DFT results

cubic O3SrTi (Pm-3m) by PET-OMAD-S (machine-learned potential) → wavenumber of the lowest-lying optical phonon at the Brillouin zone centre (negative if imaginary) -63.15 cm-1
NaNiTiF6 (P321) by PBE+U → heat of formation -3.04 eV atom⁻¹
In8P3As5 (Pm) by rSCAN → reciprocal of the direction-averaged inverse hole effective mass 0.070 m_0
Al2CoNi2Pt (P4mm) by PBE → volumetric mass density 9.469 g/cm3, mean NN distance 2.485 Å, lattice constant a 2.865 Å, average Co-site bond length (14 nearest neighbors) 2.719 Å